Computed values

1. Ti3NbCN3 [Pmm2, No. 25]: r2SCAN resistivity at 300 K 25.2 μΩ cm
2. Ir3CuAl4 [P4/mmm, No. 123]: r2SCAN resistivity at 300 K 12.9 μΩ cm
3. NbTi2Ru [P4/mmm, No. 123]: PBEsol resistivity at 300 K 27.5 μΩ cm
4. Y3C [R-3c, No. 167]: r2SCAN (remark: doubtful) resistivity at 300 K 272.1 μΩ cm
5. Ti6PdSb2 [P-62m]: PBEsol resistivity at 300 K 60.6 μΩ cm
6. TaRh2Ga [P4/mmm, No. 123]: PBEsol resistivity at 300 K 11.3 μΩ cm
7. HfZr3Ti2N6 [P-3m1, No. 164]: PBEsol resistivity at 300 K 17.1 μΩ cm
8. LaPt2Sn2 [I4/mmm, No. 139]: PBEsol resistivity at 300 K 16.2 μΩ cm
9. TaNbPd4 [Pmmm, No. 47]: PBEsol resistivity at 300 K 13.3 μΩ cm
10. SrPtCu [P-6m2, No. 187], at the lattice parameters of SrPtZn: r2SCAN resistivity at 300 K 7.7 μΩ cm
11. Ti3Mo5 [P4mm]: PBEsol resistivity at 300 K 31.4 μΩ cm
12. AuCd-type NbPt: r2SCAN resistivity at 300 K 18.1 μΩ cm
13. ScTiPtGa [P4mm]: PBEsol resistivity at 300 K 42.3 μΩ cm
14. Ag4Si [Cmmm], on the lattice of Pd4Si: r2SCAN resistivity at 300 K 5.9 μΩ cm
15. AuPdSn [P4/nmm, No. 129]: PBEsol resistivity at 300 K 12.5 μΩ cm
16. VTaCN [P31m, No. 157]: PBEsol resistivity at 300 K 64.6 μΩ cm